First-principles data

La3CuSiS7 in P6_3, vacancy on the La sublattice (V_{La}) / r2SCAN with HSE06 band edges (remark: further charges may be stable) / unpaired electrons (charge +1): 0.00 / unpaired electrons (charge -2): 1 / unpaired electrons (charge -3): 0.00
Zr2WO4(PO4)2 in Pbcn, F on O's site, site 8d at 0.03 0.17 0.42 / r2SCAN with HSE06 band edges (remark: further charges may be stable) / unpaired electrons (charge +1): 0.00 / unpaired electrons (charge 0): 1 / unpaired electrons (charge -1): 0.00